| crystal | system | theory | remark | built-in bias from the top-minus-bottom electron barrier difference at zero electric displacement [V] |
|---|---|---|---|---|
| (0001)-oriented wurtzite Al0.67Sc0.33N between shorted (110)-oriented molybdenum electrodes | 8 cation planes thick, ordered alloy with zigzag chains of the rarer cation, bcc Mo strained to fit the film, abrupt single-domain model, with Sc in place of all the outermost cations at its top interface | r2SCAN+rVV10 | not checked against measurements; carriers spilled into the film in r2SCAN+rVV10, so barriers and fields reflect a pinned band edge, not the interface; such voltages were far off in lab checks, mostly with the wrong sign | -0.36 |